At the PBEsol on HSE06 geometries level, the complex formed by a lithium substitutional on magnesium and a nitrogen substitutional on oxygen in magnesium oxide (q = -1, S = 1/2, near-C4v symmetry) shows a total net spin on lithium atoms of 0.03 electrons, a total net spin on magnesium atoms of 0.04 electrons, a total net spin on nitrogen atoms of 0.73 electrons and a total net spin on oxygen atoms of 0.20 electrons.